DFT results

According to LDA on r2SCAN+rVV10 geometries, a freestanding (010)-oriented Hf0.5Zr0.5O2 thin film 2 cation layers thick, cut from the ferroelectric orthorhombic Pca2_1 phase (polar c axis, layer-by-layer Hf/Zr ordering, 2 adsorbed H2O per face per 27 Å² surface unit cell) (remark: not checked against measurements) has a relative energy ΔE taking the bulk m-phase (P21/c) and isolated H2O at 0 K as zero of -312.9 meV per cation and a total energy of the corresponding bulk phase relative to the bulk m-phase (P21/c) of 43.3 meV per cation.

At the r2SCAN+rVV10 level, a freestanding (100)-oriented ZrO2 thin film 2 cation layers thick, cut from the ferroelectric orthorhombic Pca2_1 phase (P ∥ c, 2 H2O(ads) per face, 26 Å² cell) (remark: not checked against measurements) shows a relative energy ΔE taking the bulk m-phase (P21/c) and isolated H2O at 0 K as zero of -43.9 meV per cation and a total energy of the corresponding bulk phase relative to the bulk m-phase (P21/c) of 34.8 meV per cation.